First-principles data

P_{Si} in beta-silicon nitride (N↑ − N↓ equivalent to 0 μB at q = -1 and 1 μB at q = -2) was studied in DFT-r2SCAN (remark: it has rearranged away from the named sites; one charge is never the lowest (negative U)), where its generalised configuration coordinate offset ΔQ between the -1 and -2 charge states equals 2.77 amu^½ Å and its maximum ionic displacement between the -1 and -2 charge states equals 0.42 angstrom. Ir_{i} in wurtzite gallium nitride [P63mc] (N↑ − N↓ equivalent to 1 μB at q = 0 and 0 μB at q = -1) was studied in DD-r2SCAN, where its generalised configuration coordinate offset ΔQ between the 0 and -1 charge states equals 1.89 amu^½ Å and its maximum ionic displacement between the 0 and -1 charge states equals 0.16 angstrom. In on Hf's site next to a vacancy of O in monoclinic HfO2 [P21/c] (on the O site with 3 Hf neighbours at a mean 2.08 Å, net spin 0 μB at charge +1 and 1 μB at charge 0) was studied in DFT-r2SCAN (remark: one charge is never the lowest (negative U)), where its generalised configuration coordinate offset ΔQ between the +1 and 0 charge states equals 4.42 amu^½ Å and its maximum ionic displacement between the +1 and 0 charge states equals 0.32 angstrom. F_{C} in 4H-silicon carbide (k-type C site, M = 0 μB (q = +3), M = 1 μB (q = +2), metastable structure at q = +3) was studied in DD-r2SCAN (remark: one charge is never the lowest (negative U)), where its generalised configuration coordinate offset ΔQ between the +3 and +2 charge states equals 2.76 amu^½ Å and its maximum ionic displacement between the +3 and +2 charge states equals 0.51 angstrom. Within DD-r2SCAN, B_{Si} in α-quartz silica (N↑ − N↓ equivalent to 1 μB at q = 0 and 0 μB at q = -1) is found to have a generalised configuration coordinate offset ΔQ between the 0 and -1 charge states of 4.70 amu^½ Å and a maximum ionic displacement between the 0 and -1 charge states of 0.66 angstrom. Within DD-r2SCAN, Mn_{Si} in diamond cubic silicon [Fd-3m] (N↑ − N↓ equivalent to 4 μB at q = -1 and 5 μB at q = -2) is found to have a generalised configuration coordinate offset ΔQ between the -1 and -2 charge states of 1.49 amu^½ Å and a maximum ionic displacement between the -1 and -2 charge states of 0.08 angstrom. Within DFT-r2SCAN, Cu_{Ga} in β-gallium(III) oxide [C2/m] (Ga site type: 6 × O at mean 2.00 Å, spin polarization 2 μB at q = 0 and 1 μB at q = -1) is found to have a generalised configuration coordinate offset ΔQ between the 0 and -1 charge states of 1.69 amu^½ Å and a maximum ionic displacement between the 0 and -1 charge states of 0.15 angstrom.